Computed values

[HSE06] BaMg2P2O8 (P-3), (10-11) surface, 4.0 Å film: surface energy = 0.50 J/m^2
[HSE06] Hf2CoNi6 (C2/m, No. 12): magnetization M = 0.45 Bohr magnetons per atom
[LDA] MnPt3O8 (R-3m), sheet, 1 layer (remark: not the ground state): E_f = -0.96 eV atom⁻¹
[PBEsol] GdYCuO4 (Cmcm, No. 63): electronic density of states near the Fermi level (within about 0.4 eV) = 0.135 states/eV per atom, DOS spin polarization near EF = 14.86 %, highest spin moment of any atom = 6.841 Bohr magnetons